Calculated properties

crystal; space group; case; theory; remark; result
rhombohedral Pt₂Si₂TiZr; R3m, #160; -; r2SCAN; -; me* 0.48 m₀
monoclinic Al₈As₃PSb₄; C2, #5; uniaxially strained by -1.5% along [010]; PBEsol; -; me* 0.33 m₀
tetragonal MnS₄SiTl₂; I4̄2m, #121; -; HSE06; -; atomic volume 24.5 Å3/atom
monoclinic B₃MoV; C2/m, #12; -; HSE06; doubtful: it includes the strain energy of another functional's geometry; ΔEf -0.66 eV/atom
monoclinic LaO₉ScY₄; Cm, #8; -; r2SCAN; -; theoretical direct band gap 4.304 eV
cubic Ir₂MnSn; Fm3̄m, #225; at the lattice parameters of MnIr₂Ga; r2SCAN; -; "mean density of states in a window of roughly ±0.2 eV centred on EF 0.242 states/eV per atom; average Fermi velocity 6.243 10⁵ m/s; spin polarisation near the Fermi level 95.95 %; C11 359.5 GPa; C12 389.8 GPa; C44 188.9 GPa"
Na2Mo2O7; P-1; -; HSE06; -; incompressibility 41 GPa
AgCuCoSn; Pmmm; -; rVV10; -; atomic volume 15.6 Å3/atom
β-BaCu₂S₂; -; uniaxially strained by -1.5% along [110]; r2SCAN; -; average strain perpendicular to the loading direction 0.547 %
monoclinic C₆FI₂N₃O₆; C2, #5; [001] axis strained by +2%, remaining dimensions unchanged; rVV10; -; "ΔE vs. the undeformed cell 0.764 meV/atom; uniaxial stress (tension positive) 0.671 GPa"
tetragonal O₆Pb₂SnTi; P4mm, #99; -; HSE06; -; theoretical band gap Eg 3.43 eV
monoclinic AsP₂Sb₃Sc₆; C2/m, #12; -; HSE12s+SOC; -; mean density of states in a window of roughly ±0.4 eV centred on EF 0.151 states/eV per atom